Computed values

r²SCAN run on Sr3In4Sn4 (Immm) finished: PDOS(EF) of strontium 4d orbitals per eV per atom of Sr = 0.25, PDOS(EF) of indium 5s orbitals per eV per atom of In = 0.14, PDOS(EF) of indium 5p orbitals per eV per atom of In = 0.25, PDOS(EF) of tin 5s orbitals per eV per atom of Sn = 0.072, PDOS(EF) of tin 5p orbitals per eV per atom of Sn = 0.29
r²SCAN run on monoclinic NbMnPd₄ (C2/m) finished: PDOS(EF) of niobium 4d orbitals per eV per atom of Nb = 1.14, PDOS(EF) of manganese 3d orbitals per eV per atom of Mn = 0.26, PDOS(EF) of palladium 4d orbitals per eV per atom of Pd = 0.27
r²SCAN run on hexagonal Mg₂PtGa (P6₃/mmc) finished: PDOS(EF) of platinum 5d orbitals per eV per atom of Pt = 0.14, PDOS(EF) of gallium 4s orbitals per eV per atom of Ga = 0.049, PDOS(EF) of gallium 4p orbitals per eV per atom of Ga = 0.53
r²SCAN run on orthorhombic MnAu₃Al₂ (Cmmm) finished: PDOS(EF) of manganese 3d orbitals per eV per atom of Mn = 0.36, PDOS(EF) of gold 5d orbitals per eV per atom of Au = 0.070, PDOS(EF) of aluminum 3p orbitals per eV per atom of Al = 0.25
r²SCAN run on rhombohedral YFe₁₂B₆ (R3̄m) finished: PDOS(EF) of yttrium 4d orbitals per eV per atom of Y = 0.48, PDOS(EF) of iron 3d orbitals per eV per atom of Fe = 0.68, PDOS(EF) of boron 2p orbitals per eV per atom of B = 0.21
r²SCAN run on tetragonal HfTi₂Ru₃ (P4/mmm) finished: PDOS(EF) of hafnium 5d orbitals per eV per atom of Hf = 0.17, PDOS(EF) of titanium 3d orbitals per eV per atom of Ti = 0.26, PDOS(EF) of ruthenium 4d orbitals per eV per atom of Ru = 0.11
r²SCAN run on Rh4PtIn5 (P4/mmm) finished: PDOS(EF) of rhodium 4d orbitals per eV per atom of Rh = 0.48, PDOS(EF) of platinum 5d orbitals per eV per atom of Pt = 0.33, PDOS(EF) of indium 5s orbitals per eV per atom of In = 0.029, PDOS(EF) of indium 5p orbitals per eV per atom of In = 0.18
r²SCAN run on tetragonal TiPt₂Cu (I4/mmm) finished: PDOS(EF) of titanium 3d orbitals per eV per atom of Ti = 0.88, PDOS(EF) of platinum 5d orbitals per eV per atom of Pt = 0.18, PDOS(EF) of copper 3d orbitals per eV per atom of Cu = 0.11
r²SCAN+rVV10 run on monoclinic Y₄AuAsTe₂ (P2/m) finished: PDOS(EF) of yttrium 4d orbitals per eV per atom of Y = 0.92, PDOS(EF) of gold 5d orbitals per eV per atom of Au = 0.057, PDOS(EF) of arsenic 4s orbitals per eV per atom of As = 0.004, PDOS(EF) of arsenic 4p orbitals per eV per atom of As = 0.087, PDOS(EF) of tellurium 5s orbitals per eV per atom of Te = 0.007, PDOS(EF) of tellurium 5p orbitals per eV per atom of Te = 0.11
r²SCAN+rVV10 run on triclinic C₉H₁₃EuN₄O₉ (P1̄) finished: PDOS(EF) of europium 5d orbitals per eV per atom of Eu = 0.009, PDOS(EF) of europium 4f orbitals per eV per atom of Eu = 3.33, PDOS(EF) of carbon 2p orbitals per eV per atom of C = 0.14, PDOS(EF) of oxygen 2p orbitals per eV per atom of O = 0.039, PDOS(EF) of nitrogen 2p orbitals per eV per atom of N = 0.13, PDOS(EF) of hydrogen 1s orbitals per eV per atom of H = 0.00
r²SCAN run on tetragonal Cr₂Pd₉Sb (P4/mmm) finished: PDOS(EF) of chromium 3d orbitals per eV per atom of Cr = 1.43, PDOS(EF) of palladium 4d orbitals per eV per atom of Pd = 0.79, PDOS(EF) of antimony 5s orbitals per eV per atom of Sb = 0.053, PDOS(EF) of antimony 5p orbitals per eV per atom of Sb = 0.46
r²SCAN run on hexagonal Zr₆RuSe₂ (P6̄2m) finished: PDOS(EF) of zirconium 4d orbitals per eV per atom of Zr = 0.82, PDOS(EF) of ruthenium 4d orbitals per eV per atom of Ru = 0.48, PDOS(EF) of selenium 4p orbitals per eV per atom of Se = 0.052
r²SCAN+U+rVV10 run on tetragonal Tl₃Cu₂Br₂Cl₅ (I4/mmm) finished: PDOS(EF) of thallium 6s orbitals per eV per atom of Tl = 0.026, PDOS(EF) of thallium 6p orbitals per eV per atom of Tl = 0.005, PDOS(EF) of copper 3d orbitals per eV per atom of Cu = 0.35, PDOS(EF) of bromine 4p orbitals per eV per atom of Br = 0.12, PDOS(EF) of chlorine 3p orbitals per eV per atom of Cl = 0.16
r²SCAN run on Ni3Ti-type HfPd₃ finished: PDOS(EF) of hafnium 5d orbitals per eV per atom of Hf = 0.18, PDOS(EF) of palladium 4d orbitals per eV per atom of Pd = 0.058
r²SCAN run on SrMgPdZn2 (Imm2) finished: PDOS(EF) of strontium 4d orbitals per eV per atom of Sr = 0.64, PDOS(EF) of palladium 4d orbitals per eV per atom of Pd = 0.12, PDOS(EF) of zinc 3d orbitals per eV per atom of Zn = 0.006
r²SCAN run on rhombohedral La₂Pd₆Ga (R3̄m) finished: PDOS(EF) of lanthanum 5d orbitals per eV per atom of La = 0.52, PDOS(EF) of lanthanum 4f orbitals per eV per atom of La = 0.042, PDOS(EF) of palladium 4d orbitals per eV per atom of Pd = 0.11, PDOS(EF) of gallium 4s orbitals per eV per atom of Ga = 0.052, PDOS(EF) of gallium 4p orbitals per eV per atom of Ga = 0.33
r²SCAN run on tetragonal Mn₂Pd₉Bi (P4/mmm) finished: PDOS(EF) of manganese 3d orbitals per eV per atom of Mn = 0.19, PDOS(EF) of palladium 4d orbitals per eV per atom of Pd = 0.61, PDOS(EF) of bismuth 6s orbitals per eV per atom of Bi = 0.057, PDOS(EF) of bismuth 6p orbitals per eV per atom of Bi = 0.33
r²SCAN run on rhombohedral Ba₂Pd₆CuP (R3̄m) finished: PDOS(EF) of barium 5d orbitals per eV per atom of Ba = 0.13, PDOS(EF) of palladium 4d orbitals per eV per atom of Pd = 0.11, PDOS(EF) of copper 3d orbitals per eV per atom of Cu = 0.055, PDOS(EF) of phosphorus 3p orbitals per eV per atom of P = 0.20
r²SCAN run on monoclinic KLiRu₂O₈ (C2/m) finished: PDOS(EF) of ruthenium 4d orbitals per eV per atom of Ru = 1.31, PDOS(EF) of oxygen 2p orbitals per eV per atom of O = 0.54
r²SCAN run on orthorhombic YMgAg (Pnma) finished: PDOS(EF) of yttrium 4d orbitals per eV per atom of Y = 1.11, PDOS(EF) of silver 4d orbitals per eV per atom of Ag = 0.040
r²SCAN run on AgAu4Al (Cmmm) finished: PDOS(EF) of silver 4d orbitals per eV per atom of Ag = 0.046, PDOS(EF) of gold 5d orbitals per eV per atom of Au = 0.083, PDOS(EF) of aluminum 3p orbitals per eV per atom of Al = 0.45
r²SCAN run on monoclinic Pd₃CuTe (P2₁/m) finished: PDOS(EF) of palladium 4d orbitals per eV per atom of Pd = 0.33, PDOS(EF) of copper 3d orbitals per eV per atom of Cu = 0.15, PDOS(EF) of tellurium 5s orbitals per eV per atom of Te = 0.077, PDOS(EF) of tellurium 5p orbitals per eV per atom of Te = 0.55
r²SCAN run on orthorhombic CaGaP (Pnma) finished: PDOS(EF) of calcium 3d orbitals per eV per atom of Ca = 0.038, PDOS(EF) of gallium 4s orbitals per eV per atom of Ga = 0.011, PDOS(EF) of gallium 4p orbitals per eV per atom of Ga = 0.059, PDOS(EF) of phosphorus 3p orbitals per eV per atom of P = 0.024
r²SCAN run on orthorhombic Mg₂NiZn₂ (Ibam) finished: PDOS(EF) of nickel 3d orbitals per eV per atom of Ni = 0.35, PDOS(EF) of zinc 3d orbitals per eV per atom of Zn = 0.006